{"compound": "YbCd2", "space_group": "P63/mmc", "method": "r²SCAN", "n(Yb 5d) per atom summed over filled states": 2.3, "EF-referenced center of mass of the occupied Yb 5d partial DOS [eV]": -2.28, "n(Yb 4f) per atom summed over filled states": 13.8, "EF-referenced center of mass of the occupied Yb 4f partial DOS [eV]": -0.33, "n(Cd 4d) per atom summed over filled states": 9.9, "EF-referenced center of mass of the occupied Cd 4d partial DOS [eV]": -9.16}
{"compound": "Al3CuLi4O8", "space_group": "R-3m, rhombohedral", "method": "r²SCAN", "n(Cu 3d) per atom summed over filled states": 8.9, "normalized first moment of the occupied Cu 3d projected density of states about the VBM [eV]": -3.78, "n(Al 3p) per atom summed over filled states": 0.7, "normalized first moment of the occupied Al 3p projected density of states about the VBM [eV]": -4.31, "n(O 2p) per atom summed over filled states": 5.2, "normalized first moment of the occupied O 2p projected density of states about the VBM [eV]": -3.06}
{"compound": "ordered LaIn0.8Al0.2", "space_group": "P4/mmm, tetragonal", "method": "r²SCAN", "n(La 5d) per atom summed over filled states": 2.2, "EF-referenced center of mass of the occupied La 5d partial DOS [eV]": -1.78, "n(La 4f) per atom summed over filled states": 0.1, "EF-referenced center of mass of the occupied La 4f partial DOS [eV]": -1.00, "n(In 5s) per atom summed over filled states": 1.2, "EF-referenced center of mass of the occupied In 5s partial DOS [eV]": -5.35}
{"compound": "Nb4C2PS", "space_group": "P-6m2, hexagonal", "method": "r²SCAN", "n(Nb 4d) per atom summed over filled states": 4.1, "EF-referenced center of mass of the occupied Nb 4d partial DOS [eV]": -4.03, "n(C 2p) per atom summed over filled states": 3.2, "EF-referenced center of mass of the occupied C 2p partial DOS [eV]": -4.87, "n(P 3p) per atom summed over filled states": 3.6, "EF-referenced center of mass of the occupied P 3p partial DOS [eV]": -4.19}
{"compound": "Rb3H3P2O8", "space_group": "C2/m, monoclinic", "method": "r²SCAN", "n(O 2p) per atom summed over filled states": 5.1, "normalized first moment of the occupied O 2p projected density of states about the VBM [eV]": -2.38}
{"compound": "CoMnPtO6", "space_group": "P-31c", "method": "r2SCAN+U", "n(Co 3d) per atom summed over filled states": 7.1, "EF-referenced center of mass of the occupied Co 3d partial DOS [eV]": -2.83, "n(Mn 3d) per atom summed over filled states": 4.8, "EF-referenced center of mass of the occupied Mn 3d partial DOS [eV]": -4.71, "n(Pt 5d) per atom summed over filled states": 7.4, "EF-referenced center of mass of the occupied Pt 5d partial DOS [eV]": -4.68}
{"compound": "CaLa2Ni4In2", "space_group": "C2/m", "method": "r²SCAN", "n(In 5s) per atom summed over filled states": 1.3, "EF-referenced center of mass of the occupied In 5s partial DOS [eV]": -6.12, "n(In 5p) per atom summed over filled states": 2.5, "EF-referenced center of mass of the occupied In 5p partial DOS [eV]": -2.41}
{"compound": "RhIBr2", "space_group": "C2/m, monoclinic", "method": "r2SCAN+rVV10", "n(Rh 4d) per atom summed over filled states": 7.9, "normalized first moment of the occupied Rh 4d projected density of states about the VBM [eV]": -2.46, "n(I 5p) per atom summed over filled states": 5.0, "normalized first moment of the occupied I 5p projected density of states about the VBM [eV]": -2.58, "n(Br 4p) per atom summed over filled states": 5.2, "normalized first moment of the occupied Br 4p projected density of states about the VBM [eV]": -3.11}
{"compound": "MgSrAsBr", "space_group": "R-3m, rhombohedral", "method": "r2SCAN+rVV10", "n(As 4s) per atom summed over filled states": 1.8, "normalized first moment of the occupied As 4s projected density of states about the VBM [eV]": -9.56, "n(As 4p) per atom summed over filled states": 5.0, "normalized first moment of the occupied As 4p projected density of states about the VBM [eV]": -1.40, "n(Br 4p) per atom summed over filled states": 5.7, "normalized first moment of the occupied Br 4p projected density of states about the VBM [eV]": -2.91}
{"compound": "Fe4Ni15Zn", "space_group": "P4/mmm", "method": "r²SCAN", "n(Fe 3d) per atom summed over filled states": 6.6, "EF-referenced center of mass of the occupied Fe 3d partial DOS [eV]": -3.75, "n(Ni 3d) per atom summed over filled states": 8.8, "EF-referenced center of mass of the occupied Ni 3d partial DOS [eV]": -2.37, "n(Zn 3d) per atom summed over filled states": 10, "EF-referenced center of mass of the occupied Zn 3d partial DOS [eV]": -7.33}
{"compound": "Au2InSnBi", "space_group": "C2/m", "method": "r2SCAN+rVV10", "n(Sn 5s) per atom summed over filled states": 1.7, "EF-referenced center of mass of the occupied Sn 5s partial DOS [eV]": -7.00, "n(Sn 5p) per atom summed over filled states": 2.5, "EF-referenced center of mass of the occupied Sn 5p partial DOS [eV]": -3.53, "n(Bi 6s) per atom summed over filled states": 1.9, "EF-referenced center of mass of the occupied Bi 6s partial DOS [eV]": -10.97}
{"compound": "La4SnSi3", "space_group": "Cm", "method": "r²SCAN", "n(Sn 5p) per atom summed over filled states": 2.7, "EF-referenced center of mass of the occupied Sn 5p partial DOS [eV]": -2.31, "n(Si 3p) per atom summed over filled states": 2.8, "EF-referenced center of mass of the occupied Si 3p partial DOS [eV]": -2.45}
{"compound": "Ti3CrAg3S8", "space_group": "R-3m, rhombohedral", "method": "r²SCAN", "n(S 3p) per atom summed over filled states": 4.7, "EF-referenced center of mass of the occupied S 3p partial DOS [eV]": -4.02}
{"compound": "ScBaCsBr6", "space_group": "P-31c, trigonal", "method": "r2SCAN+rVV10", "n(Cs 5p) per atom summed over filled states": 6.0, "normalized first moment of the occupied Cs 5p projected density of states about the VBM [eV]": -6.29, "n(Ba 5p) per atom summed over filled states": 6.0, "normalized first moment of the occupied Ba 5p projected density of states about the VBM [eV]": -11.04, "n(Sc 3d) per atom summed over filled states": 1.5, "n(Br 4p) per atom summed over filled states": 5.6}
{"compound": "Tl4SeCl2", "space_group": "I-42d, tetragonal", "method": "r2SCAN+rVV10", "n(Tl 6s) per atom summed over filled states": 1.8, "normalized first moment of the occupied Tl 6s projected density of states about the VBM [eV]": -4.58, "n(Tl 6p) per atom summed over filled states": 0.9, "n(Se 4p) per atom summed over filled states": 4.5, "normalized first moment of the occupied Se 4p projected density of states about the VBM [eV]": -1.45, "n(Cl 3p) per atom summed over filled states": 5.4}
{"compound": "ZnAu2AgSc4", "space_group": "R-3m, rhombohedral", "method": "r²SCAN", "n(Sc 3d) per atom summed over filled states": 1.9, "EF-referenced center of mass of the occupied Sc 3d partial DOS [eV]": -2.09, "n(Ag 4d) per atom summed over filled states": 9.7, "EF-referenced center of mass of the occupied Ag 4d partial DOS [eV]": -5.47, "n(Au 5d) per atom summed over filled states": 9.6, "EF-referenced center of mass of the occupied Au 5d partial DOS [eV]": -5.24}
{"compound": "V4HfS8", "space_group": "P63/mmc, hexagonal", "method": "r²SCAN", "n(Hf 5d) per atom summed over filled states": 2.6, "n(V 3d) per atom summed over filled states": 3.9, "normalized first moment of the occupied V 3d projected density of states about the VBM [eV]": -2.38, "n(S 3p) per atom summed over filled states": 4.5, "normalized first moment of the occupied S 3p projected density of states about the VBM [eV]": -4.02}
{"compound": "Ti2BaO5", "space_group": "Pnma, orthorhombic", "method": "r²SCAN", "n(Ba 5p) per atom summed over filled states": 5.9, "normalized first moment of the occupied Ba 5p projected density of states about the VBM [eV]": -9.99, "n(Ti 3d) per atom summed over filled states": 2.0, "normalized first moment of the occupied Ti 3d projected density of states about the VBM [eV]": -2.68, "n(O 2p) per atom summed over filled states": 5.0, "normalized first moment of the occupied O 2p projected density of states about the VBM [eV]": -1.91}
{"compound": "MnCrB4", "space_group": "Immm, orthorhombic", "method": "r²SCAN", "n(Cr 3d) per atom summed over filled states": 5.0, "EF-referenced center of mass of the occupied Cr 3d partial DOS [eV]": -2.73, "n(Mn 3d) per atom summed over filled states": 5.6, "EF-referenced center of mass of the occupied Mn 3d partial DOS [eV]": -3.18, "n(B 2p) per atom summed over filled states": 2.6, "EF-referenced center of mass of the occupied B 2p partial DOS [eV]": -5.81}
{"compound": "ZnCuPdHf", "space_group": "F-43m, cubic", "method": "r²SCAN", "n(Hf 5d) per atom summed over filled states": 3.3, "EF-referenced center of mass of the occupied Hf 5d partial DOS [eV]": -2.66, "n(Pd 4d) per atom summed over filled states": 9.2, "EF-referenced center of mass of the occupied Pd 4d partial DOS [eV]": -3.83, "n(Cu 3d) per atom summed over filled states": 9.7, "EF-referenced center of mass of the occupied Cu 3d partial DOS [eV]": -3.43}
{"compound": "C10H22Cl6Ga2Se2", "space_group": "P-1, triclinic", "method": "r2SCAN+rVV10", "n(Ga 4s) per atom summed over filled states": 0.9, "normalized first moment of the occupied Ga 4s projected density of states about the VBM [eV]": -7.33, "n(Ga 4p) per atom summed over filled states": 1.5, "n(C 2p) per atom summed over filled states": 3.3, "n(H 1s) per atom summed over filled states": 0.7, "normalized first moment of the occupied H 1s projected density of states about the VBM [eV]": -3.96}
{"compound": "Sn3AlZn4Sr2", "space_group": "P-4m2, tetragonal", "method": "r²SCAN", "n(Zn 3d) per atom summed over filled states": 10, "EF-referenced center of mass of the occupied Zn 3d partial DOS [eV]": -7.78, "n(Al 3p) per atom summed over filled states": 2.8, "EF-referenced center of mass of the occupied Al 3p partial DOS [eV]": -2.91, "n(Sn 5s) per atom summed over filled states": 1.6, "EF-referenced center of mass of the occupied Sn 5s partial DOS [eV]": -7.76}
{"compound": "AuRuY2", "space_group": "Fm-3m, cubic", "method": "r²SCAN", "n(Y 4d) per atom summed over filled states": 2.1, "EF-referenced center of mass of the occupied Y 4d partial DOS [eV]": -2.40, "n(Ru 4d) per atom summed over filled states": 7.6, "EF-referenced center of mass of the occupied Ru 4d partial DOS [eV]": -1.64, "n(Au 5d) per atom summed over filled states": 9.5, "EF-referenced center of mass of the occupied Au 5d partial DOS [eV]": -5.27}
{"compound": "C10H12IN3O", "space_group": "P-1, triclinic", "method": "r2SCAN+rVV10", "n(N 2p) per atom summed over filled states": 3.4, "normalized first moment of the occupied N 2p projected density of states about the VBM [eV]": -5.62, "n(I 5p) per atom summed over filled states": 5.7, "normalized first moment of the occupied I 5p projected density of states about the VBM [eV]": -0.29}
{"compound": "SnCeNa2Cl8", "space_group": "P2/m, monoclinic", "method": "r2SCAN+rVV10", "n(Cl 3p) per atom summed over filled states": 5.5, "EF-referenced center of mass of the occupied Cl 3p partial DOS [eV]": -3.12}
{"compound": "AlAuCa2", "space_group": "Amm2, orthorhombic", "method": "r²SCAN", "n(Au 5d) per atom summed over filled states": 9.8, "EF-referenced center of mass of the occupied Au 5d partial DOS [eV]": -5.05, "n(Al 3p) per atom summed over filled states": 3.0, "EF-referenced center of mass of the occupied Al 3p partial DOS [eV]": -1.91}
{"compound": "Sr2SiS8O28", "space_group": "P21/c, monoclinic", "method": "r²SCAN", "n(Si 3p) per atom summed over filled states": 1.0, "normalized first moment of the occupied Si 3p projected density of states about the VBM [eV]": -8.64, "n(S 3p) per atom summed over filled states": 1.3, "normalized first moment of the occupied S 3p projected density of states about the VBM [eV]": -6.63, "n(O 2p) per atom summed over filled states": 4.8, "normalized first moment of the occupied O 2p projected density of states about the VBM [eV]": -3.33}
{"compound": "Zr2CSe", "space_group": "R-3m, rhombohedral", "method": "r²SCAN", "n(Zr 4d) per atom summed over filled states": 2.9, "EF-referenced center of mass of the occupied Zr 4d partial DOS [eV]": -3.55, "n(C 2p) per atom summed over filled states": 3.3, "EF-referenced center of mass of the occupied C 2p partial DOS [eV]": -3.62, "n(Se 4p) per atom summed over filled states": 4.6, "EF-referenced center of mass of the occupied Se 4p partial DOS [eV]": -4.71}
{"compound": "Pd12Mn3Zr", "space_group": "P4/mmm, tetragonal", "method": "r²SCAN", "n(Zr 4d) per atom summed over filled states": 2.8, "EF-referenced center of mass of the occupied Zr 4d partial DOS [eV]": -3.13, "n(Mn 3d) per atom summed over filled states": 5.4, "EF-referenced center of mass of the occupied Mn 3d partial DOS [eV]": -2.91, "n(Pd 4d) per atom summed over filled states": 9.3, "EF-referenced center of mass of the occupied Pd 4d partial DOS [eV]": -2.75}
{"compound": "Fr2AgCmBr6", "space_group": "Fm-3m, cubic", "method": "r2SCAN+rVV10", "n(Ag 4d) per atom summed over filled states": 9.9, "normalized first moment of the occupied Ag 4d projected density of states about the VBM [eV]": -2.12, "number of electrons in occupied 6d states per curium atom": 1.8, "number of electrons in occupied 5f states per curium atom": 7.2, "centre of the filled Cm 5f band with respect to the valence band maximum [eV]": -2.33, "n(Br 4p) per atom summed over filled states": 5.5}
{"compound": "C20H14S2", "space_group": "P21/c", "method": "r2SCAN+rVV10", "n(C 2p) per atom summed over filled states": 3.1, "n(H 1s) per atom summed over filled states": 0.7, "normalized first moment of the occupied H 1s projected density of states about the VBM [eV]": -6.63, "n(S 3p) per atom summed over filled states": 4.0, "normalized first moment of the occupied S 3p projected density of states about the VBM [eV]": -4.52}
{"compound": "W2NbSi6", "space_group": "C222, orthorhombic", "method": "r²SCAN", "n(Nb 4d) per atom summed over filled states": 4.8, "EF-referenced center of mass of the occupied Nb 4d partial DOS [eV]": -3.26, "n(W 5d) per atom summed over filled states": 5.4, "EF-referenced center of mass of the occupied W 5d partial DOS [eV]": -3.48, "n(Si 3p) per atom summed over filled states": 2.7, "EF-referenced center of mass of the occupied Si 3p partial DOS [eV]": -5.15}